DFT results

Within PBEsol ΔSCF on r²SCAN geometries, a Mo atom (bonded to 10 Mo at 2.63 to 3.14 Å and 2 Al at 2.88 to 3.00 Å; in the electrode's outer plane) in a stack of amorphous Al2O3 between Mo(110) electrodes (remark: atoms' shifts narrowly missed their lab check; one small model of the interface; the stack has a lower, rebuilt form) is found to have a Mo 3d5/2 core-electron binding energy (CEBE) from the Fermi level, with one-line calibration to experiment of 227.94 eV, a XPS binding-energy shift of Mo 3d referenced to the average line in the electrode's interior of -0.20 eV, an initial-state ΔBE(Mo 3d) vs. mean line in the electrode interior of -0.10 eV and a screening part of the Mo 3d XPS chemical shift, measured from the mean peak position inside the electrode of -0.10 eV.

Within PBEsol ΔSCF on r²SCAN+rVV10 geometries, a surface Mo atom (bonded to 10 Mo, and to I of the adsorbate; level with the adsorbate-free surface's top heavy atom; one of 3 alike) beside reacted HI (split into I (on Mo) and H (on Mo)) on bare (110)-oriented molybdenum surface (coverage 0.89 per nm²) (remark: its lab check passed, but had no case like this; other products may be lower) is found to have a Mo 3d5/2 core-level binding energy (CLBE, Fermi-level reference, aligned to one measured peak) of 227.67 eV and a ΔBE(Mo 3d5/2) vs. the substrate peak of -0.23 eV.

A Mo atom (in Cl3MoO; bonded to O and 3 Cl, and to O of the surface) of reacted MoOCl4 (split into Cl3MoO (on O and Ti) and Cl (on Ti)) on bare anatase TiO2(101) (coverage 0.86 per nm²) was studied in HSE06 ΔSCF on r²SCAN+rVV10 geometries (remark: its lab check passed, but had no case like this; its calibration, in a metal, may not carry over; other products may be lower; less sure, as electrons probably drifted into a level that the hole pulls down; functionals disagree widely; less sure for a transition metal in a compound), where its Mo 3d5/2 BE (vs. E_vac of the adsorbate-free surface, one-point calibration to experiment) equals 239.18 eV.

A Mo atom (in Cl3MoO; bonded to O and 3 Cl, and to 2 Cu of the surface) of the adsorbed product of the step MoOCl4 → MoOCl3* + Cl* on bare (111)-oriented copper surface (coverage 1.14 per nm²) was studied in r²SCAN ΔSCF on r²SCAN+rVV10 geometries (remark: its lab check passed, but had no case like this; may be in another magnetic state; its calibration, in a metal, may not carry over; the product may have lower forms; less sure for a transition metal in a compound), where its Mo 3d5/2 core-level binding energy (CLBE, Fermi-level reference, aligned to one measured peak) equals 228.76 eV.